{"formula": "AgCu2SbO4", "sg": "Pm", "xc": "r²SCAN+rVV10", "largest site-resolved magnetic moment [μ_B]": 0.64, "magnetization [T]": 0.00, "Fermi-level spin polarization magnitude [%]": 0.00, "magnetic energy difference ΔE = E_other − EFM (lowest-energy other order) [meV per magnetic atom]": -29}
{"formula": "InAlNbSe5", "sg": "P6_3mc", "xc": "r²SCAN+rVV10", "remark": "the magnetic order is undecided", "total magnetic moment per atom [μB per atom]": 0.12}
{"formula": "Mg3Ti3O8", "sg": "C2/c", "xc": "r²SCAN+U", "largest site-resolved magnetic moment [μ_B]": 0.63, "magnetization [T]": 0.00, "magnetic energy difference ΔE = E_other − EFM (lowest-energy other order) [meV per magnetic atom]": -2}
{"formula": "RbAgFeF6", "sg": "Pnma", "xc": "r²SCAN+U", "calculated energy gap [eV]": 0.94}
{"formula": "MgGeP2", "sg": "Pna21", "xc": "r²SCAN", "mean atomic volume [A^3/atom]": 22.1}
{"formula": "YTi2O5", "sg": "Pmn2_1", "xc": "r²SCAN+U", "B0 [GPa]": 103}
{"formula": "Ga2IrO6", "sg": "P2_12_12", "xc": "r²SCAN", "B0 [GPa]": 200}
{"formula": "MnFeSi2", "sg": "P2_1", "case": "ISPIN = 1", "xc": "r²SCAN", "mean atomic volume [A^3/atom]": 10.9}
{"formula": "Mg2ZnP2", "sg": "P3m1", "case": "(01-12) surface", "xc": "r²SCAN", "E_surf [J/m²]": 0.73}
{"formula": "Ta3CoB3 (1 7 0) surface", "sg": "Cmcm", "xc": "r²SCAN", "E_surf [J/m²]": 3.70}
{"formula": "MgPdW2O8", "sg": "P4_2/mmc", "xc": "HSE06", "calculated smallest valence-to-conduction band separation at the same k-point [eV]": 3.81, "calculated Eg (with SOC) [eV]": 3.77}
{"formula": "HgCd4S5", "sg": "I-4", "xc": "r²SCAN+rVV10", "formation energy [eV atom⁻¹]": -0.67}
{"formula": "CaV2O6", "sg": "C2/m", "xc": "r²SCAN+rVV10", "total magnetic moment per atom [μB per atom]": 0.00}
{"formula": "ScSbF6", "sg": "Pc", "xc": "r²SCAN+rVV10", "ρ [g cm⁻³]": 4.35, "energy relative to competing phases [meV per atom]": 74, "atomization energy per atom [eV atom⁻¹]": 4.86}
{"formula": "W3Fe7Si2", "sg": "P3m1", "xc": "r²SCAN", "B0 [GPa]": 220}
{"formula": "YZnGaO4", "sg": "Cm", "xc": "r²SCAN", "formation energy [eV atom⁻¹]": -2.60}